Calculations on F substituting for O (site 7 of 9) in La$_4$LuScO$_9$ (Cm, monoclinic) (1 in 18) with DFT-PBEsol yield a total spin moment per cell of 1 μB and a largest local spin magnetic moment μ$_{spin}$ of 0.144 μB. With DFT-PBEsol, we obtain for a TaW$_3$N$_4$(11-20) slab (P-6m2, hexagonal) (5.7 Å film) a density of states within about 0.2 eV of the Fermi energy of 0.488 states/eV per atom. Calculations on La$_3$CuO$_6$ (Cmc2$_1$, orthorhombic) with DFT-PBEsol yield a largest local spin magnetic moment μ$_{spin}$ of 0.786 μB. With DFT-PBEsol, we obtain for a neutral O vacancy (site 4 of 10) in K2Cr3O10 (P21/c) (60-atom cell) a mean radial displacement of the defect's first coordination shell (positive outward) of 0.976 angstrom and a max. displacement of host atoms of 0.995 angstrom. In experiments on undoped MgBi2O6 (trirutile, P42/mnm), the band gap is 1.61 eV. With B1WC, we obtain for Pb substituting for Bi in trirutile-type MgBi$_2$O$_6$ (25% Pb) (remark: doubtful: a hybrid seldom loses a moment, so this one has probably kept a false state from its start) a theoretical largest energy gap near the Fermi level of 0.325 eV, a theoretical electronic gap between occupied and empty levels of 0.000 eV, a total spin moment per cell of 0.111 μB and a largest local spin magnetic moment μ$_{spin}$ of 0.025 μB. With DFT-r2SCAN, we obtain for Zn substituting for Ga (site 2 of 4) in InGa2AsSb2 (P3m1) (1 in 12) (remark: doubtful) a ΔE$_{sub}$ of 0.34 eV. Calculations on an Y$_2$Cu$_2$Ga(110) slab (Cmmm, orthorhombic) (3.9 Å film) with DFT-PBEsol yield an E$_{surf}$ of 1.48 J/m2. With DFT-HSE06, we obtain for a neutral vacant Pt site in PtCu$_2$Al (I-4m2, tetragonal) (32-atom cell) a density of states within about 0.4 eV of the Fermi energy of 0.278 states/eV per atom.